Task: estimate the GGA-PBEsol result for Al2InSb3 (space group Imm2).
Answer: calculated band gap 0.80 eV